Q: What does r2SCAN+U give for orthorhombic bismuth tungsten oxide (BiWO₄) (Pna2₁)?
A: The shear elastic modulus is 60 GPa and the modulus of elasticity in tension is 150 GPa.

Task: estimate the r2SCAN+rVV10 result for monoclinic CrPoI (C2/m).
Answer: shear elastic modulus 14 GPa and modulus of elasticity in tension 35 GPa

Q: What does r2SCAN give for tetragonal Cs₃Mn₃InAsF₉ (I4̄2m)?
A: The shear elastic modulus is 31 GPa and the modulus of elasticity in tension is 79 GPa.

Task: estimate the r2SCAN result for hexagonal scandium rhodium boride (ScRhB) (P6̄2m).
Answer: shear elastic modulus 108 GPa and modulus of elasticity in tension 271 GPa

Task: estimate the r2SCAN result for cubic vanadium nickel carbide (V₄Ni₂C) (Fd3̄m).
Answer: shear elastic modulus 120 GPa and modulus of elasticity in tension 305 GPa

Task: estimate the r2SCAN result for monoclinic scandium osmium oxide (ScOsO₄) (P2₁/c).
Answer: shear elastic modulus 79 GPa and modulus of elasticity in tension 208 GPa

Q: What does r2SCAN give for monoclinic copper manganese iron oxide (Cu₇MnFe₁₀O₂₄) (C2/m)?
A: The shear elastic modulus is 63 GPa and the modulus of elasticity in tension is 169 GPa.

Q: What does r2SCAN give for hexagonal yttrium nickel silicide (YNiSi) (P6̄m2)?
A: The shear elastic modulus is 43 GPa and the modulus of elasticity in tension is 115 GPa.